DFT results

[r²SCAN] an O vacancy near the interface of amorphous HfO2 on amorphous SiO2, 2.0 Å into the amorphous HfO2 from interface 1, total charge +2, reaction: H in the O vacancy + H on a nearby anion → the vacancy + H2 (remark: one path at one site in one model; may include a change elsewhere in the stack; not checked against measurements): E_a,fwd = 0.91 eV, energy of the transition state relative to the final state = 0.13 eV, E_FS − E_IS = 0.78 eV
[HSE06] threefold-coordinated Ge atom with one dangling bond and three Ge neighbours, near the interface between GeO₂ and Ge(001), 1.5 Å into the Ge from interface 2, total charge +1, reaction: Ge-H → bare Ge + H in a nearby bond (remark: one path at one site in one model; more than one step, with one saddle converged; a carrier stays in the bands, so the reacting atoms have another charge; not checked against measurements): E_a,fwd = 1.77 eV
[HISS] a Ge dangling bond (backed by two Si and one Ge) near the interface of SiO2 on relaxed Si0.25Ge0.75(001), 1.4 Å into the Si0.25Ge0.75 from interface 1, total charge +1, reaction: Ge-H + H on an anion → bare Ge + H2 (remark: one path at one site in one model; the reactants have a lower arrangement; the same calculation in HSE06 missed its lab check): E_a,fwd = 0.25 eV, E_FS − E_IS = -0.20 eV
[HISS] host-network oxygen near the interface of a-InGaZnO₄ covered by a-SiO₂ (model 2), 4.2 Å into the amorphous InGaZnO4 from interface 1, total charge +1, reaction: O-H → H on another O, sought towards the channel's middle (remark: one path at one site in one model; an end point may not be fully relaxed; more than one step, with one saddle converged; not checked against measurements): E_a,fwd = 0.41 eV, energy of the transition state relative to the final state = 1.18 eV
[r²SCAN+rVV10] •Si≡N3 defect near the Si₃N₄/GaN(11̄00) interface, 5.0 Å into the amorphous Si3N4 from interface 2, total charge 0, reaction: Si• + H2 → Si-H + H (remark: one path at one site in one model; the released atom ends up bonded, not free; an end point may not be fully relaxed; the bonds that change differ from those named; more than one step, with one saddle converged; not checked against measurements): E_a,fwd = 0.41 eV
[HISS] regular O atom near the a-HfO₂/a-InGa₃Zn₂O₈ interface, 0.7 Å into the amorphous InGa3Zn2O8 from interface 2, total charge +1, reaction: O-H → H on another O, sought towards the channel's middle (remark: one path at one site in one model; an end point may not be fully relaxed; may include a change elsewhere in the stack; not checked against measurements): E_a,fwd = 0.15 eV
[HSE06] V_O near the interface of SiO₂ on Si₀.₇₅Ge₀.₂₅(001), Si₀.₇₅Ge₀.₂₅ lattice-matched in plane to Si, 5.7 Å into the amorphous SiO2 from interface 1, total charge 0, reaction: Si-Si + H2O → Si-OH + H-Si (remark: one path at one site in one model; not checked against measurements): E_a,fwd = 1.35 eV, energy of the transition state relative to the final state = 3.11 eV, E_FS − E_IS = -1.77 eV
[r²SCAN+rVV10] •O=Hf2 center near the interface of a-HfO₂ with single-layer WSe₂, 1.5 Å into the amorphous HfO2 from interface 1, total charge 0, reaction: O-H + H′2 → O-H′ + HH′ (remark: one path at one site in one model; not checked against measurements): E_a,fwd = 3.71 eV, energy of the transition state relative to the final state = 3.64 eV, E_FS − E_IS = 0.08 eV
[r²SCAN] dangling bond on a silicon atom with two Si and one O nearest neighbors, in the vicinity of the Al₂O₃/Si(001) interface, 0.6 Å into the Si from interface 1, the upper (001) face of Si against Al2O3, total charge 0, reaction: Si• + H2 → Si-H + H (remark: one path at one site in one model; the released atom ends up bonded, not free; may include a change elsewhere in the stack; the same calculation in HSE06 missed its lab check): E_a,fwd = 0.85 eV
[r²SCAN+rVV10] three-coordinated Si dangling-bond site (all three neighbours Si) near the interface of HfO₂/SiO₂ on a Si(001) substrate, 0.6 Å into the Si from interface 4, the lower (001) face of Si against SiO2, total charge 0, reaction: Si-H + H2O → Si-OH + H2 (remark: one path at one site in one model; an end point may not be fully relaxed; the path dips below its start; not checked against measurements): E_a,fwd = 1.53 eV
[r²SCAN] two-Si-backed N dangling-bond trap near the Si₃N₄-on-Si(001) interface, 0.1 Å into the amorphous Si3N4 from interface 1, total charge 0, reaction: N-H → bare N + H in a nearby bond (remark: one path at one site in one model; not checked against measurements): E_a,fwd = 2.32 eV, energy of the transition state relative to the final state = 0.74 eV, E_FS − E_IS = 1.58 eV
[RPBE] Si_2O≡Si dangling bond near the interface in Si(001)/SiO₂/Hf₀.₅Zr₀.₅O₂, 0.5 Å into the Si from interface 4, the lower (001) face of Si against SiO2, total charge 0, reaction: Si• + H2 → Si-H + H (remark: one path at one site in one model; the released atom ends up bonded, not free; the same calculation in HSE06 missed its lab check): E_a,fwd = 1.14 eV, energy of the transition state relative to the final state = 1.26 eV, E_FS − E_IS = -0.12 eV
[HISS] an O vacancy near the interface of amorphous HfO2 on monolayer MoS2, 1.1 Å into the amorphous HfO2 from interface 1, total charge +1, reaction: H in the O vacancy → the vacancy + H on a nearby anion (remark: one path at one site in one model; may include a change elsewhere in the stack; not checked against measurements): E_a,fwd = 0.99 eV, energy of the transition state relative to the final state = 0.28 eV, E_FS − E_IS = 0.71 eV
[r²SCAN] regular Al-O bond near the interface of Al2O3 on Al0.25Ga0.75N(0001), 1.6 Å into the amorphous Al2O3 from interface 1, the Ga face, (0001), of Al0.25Ga0.75N against Al2O3, total charge 0, reaction: among the atoms of Al-O + HF, a step that breaks O-Al, Al-F, O-H and Al-F and forms O-H, O-Al, Al-F and Al-F (remark: one path at one site in one model; a more direct path may be much lower; not checked against measurements): E_a,fwd = 2.48 eV, energy of the transition state relative to the final state = 0.32 eV
[r²SCAN+rVV10] ordinary near-interface As–As bond in Al₂O₃/In₀.₅Ga₀.₅As(001) (As-terminated substrate), 1.2 Å into the In0.5Ga0.5As from interface 1, the upper As-terminated (001) face of In0.5Ga0.5As against Al2O3, total charge 0, reaction: among the atoms of As-As + H2, a step that breaks As-As and H-H and forms As-H and As-H (remark: one path at one site in one model; a more direct path may be much lower; not checked against measurements): E_a,fwd = 0.98 eV, energy of the transition state relative to the final state = 0.64 eV
[HSE06] V_O defect in the interface region of a-Al₂O₃ on a-InGaZn₄O₇, 6.7 Å into the amorphous InGaZn4O7 from interface 2, total charge 0, reaction: the O vacancy + H2 → 2 H on its cations (remark: one path at one site in one model; not checked against measurements): E_a,fwd = 0.82 eV
[RPBE] V_O defect in the interface region of a-Al₂O₃ on a-InGaZnO₄, 6.4 Å into the amorphous InGaZnO4 from interface 1, total charge 0, reaction: the O vacancy + H2 → 2 H on its cations (remark: one path at one site in one model; an end point may not be fully relaxed; more than one step, with one saddle converged; not checked against measurements): E_a,fwd = 1.50 eV
[r²SCAN] •Ga≡As3 defect near the HfO₂/GaAs(110) interface, 1.0 Å into the GaAs from interface 2, the lower (110) face of GaAs against HfO2, total charge +1, reaction: Ga-H + H on an anion → bare Ga + H2 (remark: one path at one site in one model; the reactants have a lower arrangement; not checked against measurements): E_a,fwd = 0.04 eV, E_FS − E_IS = -0.46 eV
[r²SCAN] Si dangling bond with two C back-bonds and one N back-bond near the nitridated SiO₂/4H-SiC(112̄0) interface, 0.6 Å into the 4H-SiC from interface 1, total charge 0, reaction: Si• + HCl → Si-Cl + H (remark: one path at one site in one model; the start is hardly a minimum; the reactants have a lower arrangement; not checked against measurements): E_a,fwd = 0.00 eV
[HSE06] Si dangling bond (three O back bonds) near the SiO₂/Si(001) interface (model 2), 2.6 Å into the amorphous SiO2 from interface 1, total charge 0, reaction: Si-H + HF → Si-F + H2 (remark: one path at one site in one model; not checked against measurements): E_a,fwd = 1.65 eV, energy of the transition state relative to the final state = 2.75 eV, E_FS − E_IS = -1.10 eV
[r²SCAN] regular In-O bond near the interface of amorphous Al₂O₃ on bixbyite In₂O₃(001), 0.6 Å into the bixbyite In2O3 from interface 2, total charge 0, reaction: In-O + H2 → In-H + H-O (remark: one path at one site in one model; not checked against measurements): E_a,fwd = 1.37 eV
[HISS] regular O atom near the a-Al₂O₃/a-InGa₃Zn₂O₈ interface, 4.0 Å into the amorphous InGa3Zn2O8 from interface 1, total charge +1, reaction: O-H → H on another O, sought towards the channel's middle (remark: one path at one site in one model; not checked against measurements): E_a,fwd = 0.07 eV
[r²SCAN] V_O defect in the interface region of a-HfO₂ on a-In₃GaZn₂O₈, 6.3 Å into the amorphous In3GaZn2O8 from interface 2, total charge +2, reaction: H in the O vacancy + H on a nearby anion → the vacancy + H2 (remark: one path at one site in one model; not checked against measurements): E_a,fwd = 1.43 eV
[r²SCAN] V_O defect in the interface region of a-HfO₂ on a-In₂O₃, 0.6 Å into the amorphous In2O3 from interface 1, total charge 0, reaction: the O vacancy + H2 → 2 H on its cations (remark: one path at one site in one model; not checked against measurements): E_a,fwd = 1.13 eV, energy of the transition state relative to the final state = 1.01 eV, E_FS − E_IS = 0.12 eV
[HISS] an As dangling bond (backed by two Ga and one Al) near the interface of Al2O3 on As-terminated GaAs(001), 1.0 Å into the GaAs from interface 2, the lower As-terminated (001) face of GaAs against Al2O3, total charge 0, reaction: As• + H2 → As-H + H (remark: one path at one site in one model; the released atom ends up bonded, not free; not checked against measurements): E_a,fwd = 0.67 eV
[r²SCAN+rVV10] ordinary Al–O bond in the vicinity of the interface of amorphous Al₂O₃ on amorphous In₃GaZn₂O₈, 0.1 Å into the amorphous In3GaZn2O8 from interface 1, total charge 0, reaction: Al-O + H2 → Al-H + H-O (remark: one path at one site in one model; not checked against measurements): E_a,fwd = 2.19 eV, energy of the transition state relative to the final state = 0.97 eV, E_FS − E_IS = 1.22 eV
[RPBE] Si DB with N_2O backbonding near the Si₄O₅N₂/Si(001) interface, 1.9 Å into the amorphous Si4O5N2 from interface 1, total charge 0, reaction: Si• + H2 → Si-H + H (remark: one path at one site in one model; not checked against measurements): E_a,fwd = 0.77 eV, energy of the transition state relative to the final state = 0.06 eV, E_FS − E_IS = 0.70 eV
[HISS] an N dangling bond (backed by two Ga and one Al) near the interface of Si3N4 on the polar faces of Al0.25Ga0.75N, 0.9 Å into the Al0.25Ga0.75N from interface 2, the N face, (000-1), of Al0.25Ga0.75N against Si3N4, total charge 0, reaction: N• + H2 → N-H + H (remark: one path at one site in one model; the released atom ends up bonded, not free; an end point may not be fully relaxed; more than one step, with one saddle converged; not checked against measurements): E_a,fwd = 0.35 eV
[r²SCAN] V_O defect in the interface region of a-HfO₂ on a-Al₂O₃, 0.1 Å into the amorphous Al2O3 from interface 1, total charge +2, reaction: H in the O vacancy + H on a nearby anion → the vacancy + H2 (remark: one path at one site in one model; not checked against measurements): E_a,fwd = 0.31 eV, energy of the transition state relative to the final state = 1.30 eV, E_FS − E_IS = -1.00 eV
[LC-ωPBE] SiO₂/Si₀.₅Ge₀.₅(001) strained to Si, Si dangling bond (backed by two Si and one Ge, a model of the Pb1 centre) near the interface, 1.0 Å into the Si0.5Ge0.5 from interface 1, total charge 0, reaction: Si• + H2 → Si-H + H (remark: one path at one site in one model; the same calculation in HSE06 missed its lab check): E_a,fwd = 1.19 eV, energy of the transition state relative to the final state = 0.20 eV, E_FS − E_IS = 0.99 eV
[HISS] a regular O atom near the interface of amorphous Al2O3 on ZnO(11-20), 5.3 Å into the amorphous Al2O3 from interface 1, total charge +1, reaction: O-H → H on another O, sought towards the channel's middle (remark: one path at one site in one model; not checked against measurements): E_a,fwd = 1.10 eV, energy of the transition state relative to the final state = 1.12 eV, E_FS − E_IS = -0.02 eV
[LC-ωPBE] threefold-coordinated Ge atom with one dangling bond and three Ge neighbours, near the interface between Al₂O₃ and Ge(001), 0.6 Å into the Ge from interface 2, the lower (001) face of Ge against Al2O3, total charge 0, reaction: Ge• + H2 → Ge-H + H (remark: one path at one site in one model; the released atom ends up bonded, not free; an end point may not be fully relaxed; not checked against measurements): E_a,fwd = 1.27 eV